- Ag2InKF4 in Pm: PBEsol lowest Γ-point phonon frequency excluding acoustic modes (imaginary reported as negative) 27.83 cm-1
- CaIrAu in Imma: PET-OMAD-S (machine-learned potential) formation energy from the elements -0.47 eV atom⁻¹
- Ga2CuAsTe2 in I-4m2: PBEsol formation energy from the elements -0.25 eV atom⁻¹
- ScAuGe in F-43m, +1.6% uniaxial strain along [111]: PBEsol strain energy Es 2.301 meV atom⁻¹, applied uniaxial stress (σ > 0 for tension) 2.391 GPa
- WTiC in Cm: PET-OMAD-S (machine-learned potential) lowest Γ-point phonon frequency excluding acoustic modes (imaginary reported as negative) 116.9 cm-1
- W2VNb in Fm-3m: PBEsol (remark: without LO-TO splitting) highest-frequency Γ mode without LO–TO splitting 275 cm-1
- Rh3Ir in I4/mmm: HSE06 formation energy from the elements -0.02 eV atom⁻¹
- NaZrRhSn in F-43m: WC V/N 17.9 A^3/atom
- M'-type gadolinium orthotantalate, +1.5% shear, axes [010] and [100]: r2SCAN lowest Γ-point phonon frequency excluding acoustic modes (imaginary reported as negative) 106.3 cm-1
- Mg2PtAg in Pmmm: r2SCAN lowest Γ-point phonon frequency excluding acoustic modes (imaginary reported as negative) 88.13 cm-1
- Ti2SSeTe2 in Pm: HSE06+D3(BJ) density of electronic states g(E) within roughly 0.2 eV on either side of the Fermi level 0.208 states/eV per atom
- GeGa2O4 in Ama2: PBEsol mean high-frequency relative permittivity 3.919, long-wavelength index of refraction (isotropic average) 1.980
- Cd2Cs2SSe2 in C2/m, biaxial ε∥ = -2%, (100) plane: r2SCAN lowest Γ-point phonon frequency excluding acoustic modes (imaginary reported as negative) 31.87 cm-1
- SiBiSe3 in P-31m: HSE06+D3 (remark: without LO-TO splitting) highest-frequency Γ mode without LO–TO splitting 556 cm-1
- W3Zr3Ge2Si in P-62m: PBEsol V/N 16.8 A^3/atom
- AlCo7 in Fm-3m, uniaxially strained by +0.75% along [001]: PBEsol magnetization M 1.20 μB/atom